Calculations on a surface Al atom (bonded to 3 O, and to O of the adsorbate; 0.2 Å above the adsorbate-free surface's top heavy atom) beside intact adsorbed acetylacetone (enol) on Al<sub>2</sub>O<sub>3</sub>(0001) (α phase, clean surface) (coverage 0.73 per nm²) with r2SCAN on r2SCAN+rVV10 geometries (remark: at best metastable, as a reacted form is lower) yield a Bader charge of Al (ground state) of 2.47 e and a Bader charge of Al (with the core hole, counting its charge) of 2.92 e. Calculations on a surface Al atom (bonded to 3 N, and to C of the adsorbate; 0.2 Å above the adsorbate-free surface's top heavy atom) beside reacted AlMe2Cl (split into CH3AlCl (on Al and N) and CH3 (on Al)) on bare AlN(10-10) surface (coverage 1.08 per nm²) with r2SCAN on r2SCAN+rVV10 geometries (remark: other products may be lower) yield a Bader charge of Al (ground state) of 2.36 e and a Bader charge of Al (with the core hole, counting its charge) of 2.53 e. With r2SCAN on r2SCAN+rVV10 geometries, we obtain for a surface Al atom (bonded to 6 Ru and 3 Al, and to Ti of the adsorbate; 0.1 Å below the adsorbate-free surface's top heavy atom; one of 2 alike) beside reacted TiBr4 (split into Br3Ti (on Al and Ru) and Br (on Ru)) on bare RuAl(110) surface (coverage 1.00 per nm²) (remark: other products may be lower) a Bader charge of Al (ground state) of 1.81 e and a Bader charge of Al (with the core hole, counting its charge) of 0.38 e.